Simulation summary

At the rev-vdW-DF2 level, the reaction HfH(NH2)CpCl* → HfH(NH2)(Cp)* + Cl* on Hf/N-terminated HfN(100) shows a r(Hf···Cl) of the scissile bond in the transition structure of 3.46 angstrom, a TS imaginary mode frequency with a frozen slab (absolute value) of 47 cm^-1, a transition-state net Bader charge of the adsorbate of -0.90 e and an E_ZPE(TS) − E_ZPE(IS) of -0.03 eV.